{"formula": "CaV4S8", "sg": "Cm", "xc": "DFT (r2SCAN)", "calculated density [g/cm³]": 3.10}
{"formula": "Ba1 Cr1 Se3", "sg": "C222_1", "xc": "r²SCAN+rVV10", "remark": "elastically unstable", "calculated density [g/cm³]": 5.71}
{"formula": "BaPt2BiSb", "sg": "P21/m", "xc": "r²SCAN+rVV10", "calculated density [g/cm³]": 11.5}
{"formula": "Bi3 In1 Te4", "sg": "Pm", "xc": "r²SCAN+rVV10", "calculated density [g/cm³]": 7.67}
{"formula": "AgPdIrF6", "sg": "P42nm", "xc": "DFT (r2SCAN)", "calculated density [g/cm³]": 6.65}
{"formula": "dicopper trioxide", "sg": "Ia-3", "xc": "DFT (r2SCAN)", "calculated density [g/cm³]": 5.96}
{"formula": "Ca1 Co1 N3", "sg": "Pmma", "xc": "DFT (r2SCAN)", "calculated density [g/cm³]": 3.37}
{"formula": "silver(I) dicyanamide", "sg": "Pnma", "xc": "r²SCAN+rVV10", "calculated density [g/cm³]": 3.51}
{"formula": "cubic double perovskite lead scandium tantalum oxide", "xc": "DFT (r2SCAN)", "calculated density [g/cm³]": 9.09}
{"formula": "BN", "sg": "Fmm2", "experiment": "BN (phase not stated): density 2.3 g/cm³ (pyrolytic)", "xc": "r²SCAN+rVV10", "remark": "elastically unstable", "calculated density [g/cm³]": 2.31}
{"formula": "Fe3 O8", "sg": "R-3m", "xc": "r²SCAN+U", "calculated density [g/cm³]": 4.12}
{"formula": "La5 Ni1 Pb3", "sg": "P6_3/mcm", "xc": "DFT (r2SCAN)", "calculated density [g/cm³]": 7.87}
{"formula": "lutetium polonide", "sg": "Fm-3m", "xc": "r²SCAN+rVV10", "remark": "elastically unstable", "calculated density [g/cm³]": 10.8}
{"formula": "InGa3Sn2", "sg": "Cmmm", "xc": "DFT (r2SCAN)", "calculated density [g/cm³]": 6.88}
{"formula": "Au4 Ga2 Sn1", "sg": "Cmmm", "xc": "DFT (r2SCAN)", "remark": "elastically unstable", "calculated density [g/cm³]": 12.7}
{"formula": "ordered In0.1875Ga0.75Al0.0625", "sg": "P4/mmm", "xc": "DFT (r2SCAN)", "calculated density [g/cm³]": 6.36}